L12-ordered PtFe3, (110) biaxial strain, ε = +1.2% by HSE06 (remark: doubtful: the cells may be in different spin or electronic states, so their differences needn't come from the stated change) -> energy relative to the unstrained cell -53.38 meV/atom, mean in-plane stress, positive in tension -4.967 GPa
Ba2Er2O5 in C2/m, +2.25% biaxial strain in the (010) plane, other dimensions held by PET-OMat-S+D3(BJ) (machine-learned potential) -> energy relative to the unstrained cell 11.03 meV/atom, mean in-plane stress, positive in tension 4.324 GPa
Rb2CaThO4 in P2/m, +2.4% biaxial strain in the (010) plane by PET-OMat-S (machine-learned potential) -> energy relative to the unstrained cell 8.241 meV/atom, mean in-plane stress, positive in tension 2.803 GPa
AlPt3 in Pm-3m, (001) biaxial strain, ε = -1.2% by MEAM (force field) -> energy relative to the unstrained cell 3.797 meV/atom, mean in-plane stress, positive in tension -3.609 GPa
Au3Na2KSbP in R3m, (0001) biaxial strain, ε_∥ = +1.6%, ε_⊥ = 0 by r2SCAN+rVV10 -> energy relative to the unstrained cell 2.942 meV/atom, mean in-plane stress, positive in tension 1.149 GPa
Sn2Ge5Si in P3m1, under uniaxial strain of -3% in the [0001] direction by GFN1-xTB (tight binding) -> energy relative to the unstrained cell 7.669 meV/atom, uniaxial stress, positive in tension -3.171 GPa
InPbCsCl6 in P312, under uniaxial strain of -2.4% in the [11-20] direction by PBEsol -> energy relative to the unstrained cell 0.552 meV/atom, uniaxial stress, positive in tension -0.195 GPa
cubic BAs in F-43m, +1% uniaxial strain along [001] by r²SCAN -> energy relative to the unstrained cell 1.104 meV/atom, uniaxial stress, positive in tension 2.648 GPa
ZnBaBO3F in P-6, (11-20) biaxial strain, ε = +3% by PBEsol -> energy relative to the unstrained cell 9.550 meV/atom, mean in-plane stress, positive in tension 3.617 GPa
Y2O2Se in P-3m1, +1.2% biaxial strain in the (0001) plane by r²SCAN -> energy relative to the unstrained cell 3.262 meV/atom, mean in-plane stress, positive in tension 2.595 GPa
stannite SnHgCu2Se4 in I-42m, under uniaxial strain of +1.5% in the [110] direction by LDA -> energy relative to the unstrained cell 1.032 meV/atom, uniaxial stress, positive in tension 0.958 GPa
CaBa3Te4 in Cmmm, (001) biaxial strain, ε = +1% by mBEEF -> energy relative to the unstrained cell 1.358 meV/atom, mean in-plane stress, positive in tension 0.569 GPa
ZnGeN2 in R-3m, +2% biaxial strain in the (10-10) plane, other dimensions held by r²SCAN -> energy relative to the unstrained cell 12.07 meV/atom, mean in-plane stress, positive in tension 9.825 GPa
B2NP in Pmn21, +5.4% shear strain between [100] and [010] by GFN1-xTB (tight binding) -> energy relative to the unstrained cell 15.07 meV/atom, shear stress 10.12 GPa
zinc-blende ZnS in F-43m, (111) biaxial strain, ε = -0.5% by Stillinger-Weber (force field) -> energy relative to the unstrained cell 0.324 meV/atom, mean in-plane stress, positive in tension -0.544 GPa
In5GaSe3S3 in P3m1, +1.5% biaxial strain in the (0001) plane by LDA -> energy relative to the unstrained cell 3.392 meV/atom, mean in-plane stress, positive in tension 1.355 GPa